{"formula": "orthorhombic Sc2S2Te", "sg": "#71", "xc": "optB88-vdW", "mh* (harmonic average over directions) [m₀]": 0.277}
{"formula": "Rb2SnCl4Br2", "sg": "I4/mmm", "xc": "GAM", "remark": "doubtful", "mh* (harmonic average over directions) [m₀]": 1.470}
{"formula": "rhombohedral Cu2HfBr6", "sg": "#148", "xc": "PBEsol+U+D3(BJ)", "remark": "doubtful", "mh* (harmonic average over directions) [m₀]": 0.841}
{"formula": "Cd2SrWO6", "sg": "C2/m", "xc": "HSE06", "remark": "doubtful", "mh* (harmonic average over directions) [m₀]": 1.982}
{"formula": "Li2BaSnO4", "sg": "I-42m", "xc": "PBEsol", "remark": "doubtful", "mh* (harmonic average over directions) [m₀]": 1.410}
{"formula": "monoclinic Bi2InO4F", "sg": "#12", "xc": "r²SCAN", "mh* (harmonic average over directions) [m₀]": 1.448}
{"formula": "trigonal RbIrS2", "sg": "#164", "xc": "r2SCAN+SOC", "mh* (harmonic average over directions) [m₀]": 1.079}
{"formula": "orthorhombic Sr6Cu2AuBi3", "sg": "#71", "xc": "HISS", "remark": "doubtful", "mh* (harmonic average over directions) [m₀]": 0.112}
{"formula": "In2SSe2", "sg": "I41md", "xc": "r2SCAN+D4", "mh* (harmonic average over directions) [m₀]": 0.523}
{"formula": "trigonal PtHgS2", "sg": "#156", "xc": "PBEsol", "mh* (harmonic average over directions) [m₀]": 0.529, "elastic stiffness constant C11 [GPa]": 107.2, "elastic stiffness constant C12 [GPa]": 37.42, "elastic stiffness constant C13 [GPa]": 12.39, "elastic stiffness constant C33 [GPa]": 23.52, "elastic stiffness constant C44 [GPa]": -1.49}
{"formula": "tetragonal LaCu2BiO2Se2", "sg": "#99", "xc": "rMS-RPBEl", "remark": "doubtful: the gap is so narrow that the bands may be inverted", "mh* (harmonic average over directions) [m₀]": 1.008}
{"formula": "rhombohedral InGa3Al3P7", "sg": "#160", "xc": "r2SCAN-L", "mh* (harmonic average over directions) [m₀]": 0.391}
{"formula": "monoclinic Cs2Zn2SnTe4", "sg": "#12", "xc": "MS0", "mh* (harmonic average over directions) [m₀]": 0.790}
{"formula": "scheelite lutetium orthoniobate", "xc": "r²SCAN", "mh* (harmonic average over directions) [m₀]": 2.060}
{"formula": "rhombohedral HgMg2S2Se", "sg": "#160", "xc": "r²SCAN", "mh* (harmonic average over directions) [m₀]": 0.358}
{"formula": "tetragonal LiHg2GaTe4", "sg": "#121", "xc": "mBJ", "mh* (harmonic average over directions) [m₀]": 0.271}
{"formula": "rhombohedral Mg2CdZnO4", "sg": "#166", "xc": "PBEsol", "remark": "doubtful", "mh* (harmonic average over directions) [m₀]": 1.073}
{"formula": "hexagonal InGaYP3", "sg": "#186", "xc": "r²SCAN", "mh* (harmonic average over directions) [m₀]": 0.337}
{"formula": "monoclinic digallium pentatelluride", "sg": "#12", "xc": "r2SCAN+rVV10", "mh* (harmonic average over directions) [m₀]": 0.286}
{"formula": "Tl2In3P3S3", "sg": "Pm", "xc": "r²SCAN", "mh* (harmonic average over directions) [m₀]": 0.973, "frequency of the highest optical mode at Γ in the computed cell [1/cm]": 352.5, "ΔE_mix vs. Pmm2 In5P3S3 and Pmm2 Tl5P3S3 [meV/atom]": 6.668}
{"formula": "Ca2InO3F", "sg": "P4/nmm", "xc": "vdW-DF3-opt1", "mh* (harmonic average over directions) [m₀]": 0.841}
{"formula": "triclinic MgCdSn2P2As2", "sg": "#1", "xc": "r²SCAN", "mh* (harmonic average over directions) [m₀]": 0.188, "frequency of the highest optical mode at Γ in the computed cell [1/cm]": 353.4, "ΔE_mix vs. Cc MgSnPAs and Cc CdSnPAs [meV/atom]": -0.371}
{"formula": "orthorhombic Cd2HgMgSe4", "sg": "#25", "xc": "MS-B86bl", "remark": "doubtful", "mh* (harmonic average over directions) [m₀]": 0.233}
{"formula": "orthorhombic Ag2AlF5", "sg": "#71", "xc": "r²SCAN", "remark": "doubtful", "mh* (harmonic average over directions) [m₀]": 4.783}